First-principles data

formula & space group & functional & density of states within about 0.4 eV of the Fermi energy [states/eV per atom] & spin polarization P close to the Fermi level [%] & highest spin moment of any atom [μ_B] \\
\hline
VWS3Te & #156 & r2SCAN+D3(BJ) & 0.227 & -30.72 & 1.015 \\